bazirite (barium zirconium trisilicate) was studied in r2SCAN, where its average sound velocity vm equals 4.10 km s⁻¹, its max. P-wave velocity VP over all directions equals 7.05 km s⁻¹, its min. single-crystal sound speed (all directions) equals 3.63 km s⁻¹, its longitudinal acoustic impedance of the polycrystalline aggregate equals 25.9 MRayl and its minimum lattice thermal conductivity at 300 K (Cahill model) equals 1.11 W/m·K.
Within r2SCAN+rVV10, Sm₃CuSiS₇(112̄1) surface (No. 173) is found to have a surface formation energy of 0.98 J/m^2.
TaMnGe (tantalum manganese germanide) (No. 189) was studied in r2SCAN, with independent particles, where its optical constant k of the film at 193 nm equals 2.07, its real part of the film's complex refractive index at 193 nm equals 2.17 and its layer thickness d (OD = 3, λ = 193 nm) equals 51 nm.
Within r2SCAN+rVV10, the (001) face of YPt₇Si₂ (yttrium platinum silicide) (No. 139) is found to have a surface formation energy of 2.04 J/m^2.